Formula & Space group & Case & Functional & Remark & Result & experiment \\
\hline
MoPt$_3$Cu$_2$ & P4/mmm & - & DFT (r2SCAN) & - & N(E) within ~0.2 eV of E$_F$ 0.561 states/eV per atom & - \\
CrFe5Al2 & I4/mmm & +1.2% uniaxial strain along [001] & DFT-PBEsol & - & N(E) within ~0.2 eV of E$_F$ 0.914 states/eV per atom; DOS spin polarization near E$_F$ 36.54 %; largest local spin magnetic moment μ$_{spin}$ 2.221 μB; magnetocrystalline anisotropy energy E$_{MCA}$ (positive favors an easy axis) 0.003 meV per atom; MCA energy density (+ easy axis, − easy plane) 0.045 MJ/m³; atomic orbital magnetic moment (most magnetic element) 0.020 μB & - \\
HfSnMnN & Cmcm & - & HISS & - & N(E) within ~0.2 eV of E$_F$ 0.428 states/eV per atom & - \\
TiTa$_4$Mo & F$\bar{4}$3m & - & hybrid DFT (HSE06) & - & N(E) within ~0.2 eV of E$_F$ 1.185 states/eV per atom & - \\
Cd$_2$SnPbAs$_2$Sb$_2$ & P1 & - & SCAN & - & N(E) within ~0.2 eV of E$_F$ 0.052 states/eV per atom & - \\
LuFeNS & P4/mmm & - & DFT (r2SCAN) & not the ground state; doubtful: the run may have ended in a false, metastable or unconverged electronic or spin state & N(E) within ~0.2 eV of E$_F$ 0.668 states/eV per atom; average v$_F$ 2.445 10⁵ m/s; DOS spin polarization near E$_F$ -86.05 % & - \\
LuCu$_2$Si & Cmcm & +1% biaxial strain parallel to (100) & TM & - & N(E) within ~0.2 eV of E$_F$ 0.395 states/eV per atom & - \\
Sr$_2$Cu$_2$SnGe$_3$ & Amm2 & - & optB88-vdW & - & N(E) within ~0.2 eV of E$_F$ 0.375 states/eV per atom & - \\
Ni$_8$N & Fm$\bar{3}$m & uniaxial [001] strain of +0.5% & DFT (LDA) & - & N(E) within ~0.2 eV of E$_F$ 1.421 states/eV per atom; DOS spin polarization near E$_F$ -36.90 %; largest local spin magnetic moment μ$_{spin}$ 0.568 μB & - \\
Ti$_2$ZrSe$_2$Te$_4$ & P3m1 & +0.8% biaxial strain parallel to (0001) & DFT-PBEsol & - & N(E) within ~0.2 eV of E$_F$ 0.693 states/eV per atom & - \\
InGa$_2$BSb$_4$ & R3m & at p = 1 GPa & mBEEF & - & N(E) within ~0.2 eV of E$_F$ 0.061 states/eV per atom & - \\
AuCu2GaS4 & I-42m & +1% biaxial strain in the (001) plane & hybrid DFT (HSE06) & - & N(E) within ~0.2 eV of E$_F$ 0.499 states/eV per atom & - \\
Ni$_2$Se$_3$ & R$\bar{3}$ & -1% biaxial strain parallel to (0001) & LAK & - & N(E) within ~0.2 eV of E$_F$ 0.584 states/eV per atom & - \\
MnFe$_5$Ga$_4$ & P4/mmm & - & PBEsol+SOC & - & N(E) within ~0.2 eV of E$_F$ 1.157 states/eV per atom; largest local spin magnetic moment μ$_{spin}$ 2.035 μB; largest orbital moment magnitude on any atom 0.039 μB & - \\
Ag$_5$Li$_3$ & P4/mmm & at p = 9 GPa & MN15-L & - & N(E) within ~0.2 eV of E$_F$ 0.315 states/eV per atom & - \\
TiAlMo5 & Fmm2 & at 6 GPa & r²SCAN+rVV10 & - & N(E) within ~0.2 eV of E$_F$ 0.659 states/eV per atom & - \\
HgAsP & C2 & uniaxial ε_[010] = -3.6%, ε$_⊥$ = 0 & DFT (r2SCAN) & - & N(E) within ~0.2 eV of E$_F$ 0.288 states/eV per atom & - \\
NiO & Pm-3m & - & rSCAN & not the ground state & N(E) within ~0.2 eV of E$_F$ 1.010 states/eV per atom; average v$_F$ 2.068 10⁵ m/s; DOS spin polarization near E$_F$ -100 %; largest local spin magnetic moment μ$_{spin}$ 1.532 μB & NiO (rock salt, Fm-3m): ordered moment 2 μB (for Ni) \\
CrCo$_4$Ga$_3$ & Pmmm & - & DFT (r2SCAN) & doubtful & N(E) within ~0.2 eV of E$_F$ 0.525 states/eV per atom; DOS spin polarization near E$_F$ 63.85 %; largest local spin magnetic moment μ$_{spin}$ 2.468 μB & - \\
ScMnAu$_2$ & P4/mmm & - & MS1 & not the ground state & N(E) within ~0.2 eV of E$_F$ 0.571 states/eV per atom; average v$_F$ 6.187 10⁵ m/s; DOS spin polarization near E$_F$ 0.39 %; largest local spin magnetic moment μ$_{spin}$ 4.196 μB & - \\
Tl$_2$AsBi & I$\bar{4}$2d & (110) in-plane biaxial strain of +2.4%, no out-of-plane cell relaxation & DFT (r2SCAN) & - & N(E) within ~0.2 eV of E$_F$ 0.156 states/eV per atom; average in-plane normal stress (+ tensile, − compressive) 1.808 GPa & - \\
Sc$_3$InO & Pm$\bar{3}$m & uniaxial [111] strain of +0.5% & DFT-PBEsol & - & N(E) within ~0.2 eV of E$_F$ 0.636 states/eV per atom; elastic strain energy 0.210 meV per atom; tension-positive uniaxial stress 0.880 GPa & - \\
HfPdNiAl & P63mc & - & DFT-PBEsol & - & N(E) within ~0.2 eV of E$_F$ 0.592 states/eV per atom; energy relative to the P$\bar{3}$m1 phase 11.34 meV per atom & - \\
C11b Ti$_2$Pd & - & uniaxial ε_[001] = +1.5%, ε$_⊥$ = 0 & DFT (r2SCAN) & - & N(E) within ~0.2 eV of E$_F$ 0.618 states/eV per atom; average v$_F$ 4.354 10⁵ m/s; elastic strain energy 1.611 meV per atom; tension-positive uniaxial stress 2.567 GPa & - \\
MgIn$_2$Ga & I$\bar{4}$m2 & - & SCAN & - & N(E) within ~0.2 eV of E$_F$ 0.349 states/eV per atom; average v$_F$ 13.10 10⁵ m/s & - \\
hcp Ru & P63/mmc & +1.5% uniaxial strain along [11-20] & LAK & - & N(E) within ~0.2 eV of E$_F$ 0.836 states/eV per atom; average v$_F$ 6.329 10⁵ m/s; elastic strain energy 4.433 meV per atom; tension-positive uniaxial stress 6.394 GPa & - \\
RuCo$_5$Cu$_2$ & Immm & sheared by +4.5% between the [001] and [100] axes & DFT (r2SCAN) & - & N(E) within ~0.2 eV of E$_F$ 0.752 states/eV per atom; DOS spin polarization near E$_F$ -53.62 %; largest local spin magnetic moment μ$_{spin}$ 1.970 μB; elastic strain energy 8.385 meV per atom; shear stress component 5.166 GPa & - \\
Hf2TlC & P63/mmc & -1.5% uniaxial strain along [0001] & HSE12s & - & N(E) within ~0.2 eV of E$_F$ 0.183 states/eV per atom & - \\
PuNTe & P4/nmm & +1% biaxial strain parallel to (001) & PBEsol+SOC & - & N(E) within ~0.2 eV of E$_F$ 1.725 states/eV per atom; largest local spin magnetic moment μ$_{spin}$ 3.468 μB; largest orbital moment magnitude on any atom 1.388 μB & - \\
CuSn & P6/mmm & - & DFT (LDA) & doubtful & N(E) within ~0.2 eV of E$_F$ 0.379 states/eV per atom & - \\
Ca$_3$Y & Cmmm & - & TPSS & - & N(E) within ~0.2 eV of E$_F$ 1.878 states/eV per atom; average v$_F$ 1.586 10⁵ m/s & - \\
Sr$_2$PtCu & P6$_3$/mmc & (0001) in-plane biaxial strain of +3%, no out-of-plane cell relaxation & r²SCAN+SOC & - & N(E) within ~0.2 eV of E$_F$ 0.667 states/eV per atom; elastic strain energy 18.37 meV per atom; average in-plane normal stress (+ tensile, − compressive) 2.828 GPa & - \\